Calculated properties

| Formula | System | Method | Remark | Initial-state In 1s binding energy relative to the average for indium in the defect-free film [eV] | In 1s binding energy shift without final-state effects, relative to the same atom in the absence of the defect [eV] |
|---|---|---|---|---|---|
| amorphous InGaZnO4 | In atom (bonded to 6 O; 2.79 Å from the defect) at interstitial H (charge +1; as a hydroxyl; nearest metals Ga at 2.3 Å, Zn at 2.4 Å, Zn at 2.6 Å, In at 2.8 Å and In at 2.8 Å) | r²SCAN | not checked against measurements; a learned potential made the glass; includes a lasting rearrangement of the glass; without the cell's charged background, about 0.2 eV higher per unit of positive charge; with the core hole its sign may differ | -0.38 | -0.25 |